Simulation summary

Si(001) with an overlayer of Al$_{2}$O$_{3}$, O atom (bonded to 3 Al at 1.87 to 1.90 Å; 5.0 Å from the defect's centre; 4.5 Å into the amorphous Al2O3 from the other interface) at an O vacancy (charge +2; 6.7 Å into the amorphous Al2O3 from the interface) in a stack by HSE06 ΔSCF (remark: atoms' shifts narrowly missed their lab check; one small model of the interface; includes a wider rearrangement of the stack; atoms move off their sites) => O 1s chemical shift from the average binding energy in the bulk-like region of the amorphous Al$_{2}$O$_{3}$ in the absence of the defect 0.83 eV